First-principles data

Sc$_4$Co in I4/m, #87, +0.5% biaxial strain parallel to (100)
functional: r²SCAN+rVV10
calculated band gap: 0.0 eV

Sr4AsBiO in I4mm, on the lattice of Sr4SbBiO
functional: r²SCAN
calculated band gap: 1.5 eV

B$_2$NP in Pmn2$_1$, #31, under an applied pressure of 12 GPa
functional: GFN1-xTB (tight binding)
calculated band gap: 1.9 eV

Na2PSe4Tl in #121
functional: HSE06
calculated band gap: 2.8 eV

rhombohedral Se in R-3, #148, under an applied pressure of 4 GPa
functional: rVV10
calculated band gap: 0.7 eV
expt.: Se (rhombohedral (Se6 rings), R-3) at ambient pressure: band gap 1.9 eV

CaYNi$_2$ in P4/mmm, #123, in the unit cell of CaYPt$_2$
functional: HSE06
calculated band gap: 0.0 eV

thortveitite (Sc$_2$Si$_2$O$_7$) in C2/m, #12, -0.5% uniaxial deformation along [001]
functional: HSE06
calculated band gap: 6.4 eV

Cd$_4$Hg$_2$STe$_5$ in P3m1, #156, +1% biaxial strain parallel to (0001)
functional: HSE06
calculated band gap: 0.4 eV

Sc$_2$BiSb$_5$S$_{12}$ in P1, #1
functional: GW (G0W0@HSE06)
calculated band gap: 2.8 eV

AlBPSb in P3m1, #156, -1% biaxial strain parallel to (0001)
functional: LDA
calculated band gap: 0.6 eV

CdHgZn2S4 in R3m, -3% uniaxial strain along [11-20]
functional: DD-r²SCANH
calculated band gap: 1.9 eV

HfPbSe$_3$Te in P3m1, #156
functional: r²SCAN+rVV10
calculated band gap: 0.0 eV

PtIr$_3$ in Cmmm, #65
functional: LDA
calculated band gap: 0.0 eV

AuAg in Fd-3m, #227
functional: HSE12
calculated band gap: 0.0 eV

AgCu$_2$AsS$_4$ in Pmn2$_1$, #31
functional: r²SCAN
calculated band gap: 0.5 eV

ScPdAg in Cmcm, #63, sheared by +3% between the [010] and [100] axes
functional: HSE12s
calculated band gap: 0.0 eV